[r2SCAN+rVV10] La4As3S (space group Cmmm): polarization-dependent reflectance difference (1550 nm) = 0 points
[r2SCAN+rVV10] In2Y2Se5 (space group P-3m1): polarization-dependent reflectance difference (1550 nm) = 33 points
[r2SCAN+rVV10] Bi2Y3Te (space group Immm): polarization-dependent reflectance difference (1550 nm) = 1 points
[PBEsol] Y2SrO2 (space group I4/mmm), wavelength: 1550, thickness: 10: polarization-dependent reflectance difference (1550 nm) = 64 points
[r2SCAN+rVV10] Ba4SI3 (space group R-3m): polarization-dependent reflectance difference (1550 nm) = 0 points